crystal	system	functional	remark	result
a free-standing (101) film of 6 cation layers cut from polar orthorhombic (Pca21) ZrO2	polar axis c, 1×2 cell, with 1 × (O²⁻ added on the positive face and O²⁻ taken off on the negative face) per 74 Å² cell	PBEsol on r2SCAN+rVV10 geometries	not checked against measurements; the bare film is only metastable	energy of the modified slab minus that of the bare slab, per pair of charges added to the faces -0.944 eV
polar o-phase (Pca21) Hf0.5Zr0.5O2 (011) film with 8 layers of metal ions and vacuum on both sides	polar c axis, alternating Hf/Zr planes, 2 × (O → 2 F) per 37 Å² surface cell on each side	LDA on r2SCAN+rVV10 geometries	not checked against measurements; includes the effect of the field from its faces' net charge; the bare film is only metastable	substitution energy per O replaced with 2 F, relative to the clean slab, with HF as reactant and H2O as by-product (negative if exothermic) -2.444 eV
unsupported (101) nanosheet comprising 5 cationic layers of t-HfO2 (P42/nmc)	top and bottom surfaces each with 1 additional O bonded as peroxide per 45 Å² in-plane cell, indices in the 3.6 × 3.6 × 5.2 Å basis	PBEsol on r2SCAN+rVV10 geometries	not checked against measurements; the bare film is only metastable	energy change on O2 uptake by the bare film to form peroxide, per oxygen atom added (negative if favored) -0.225 eV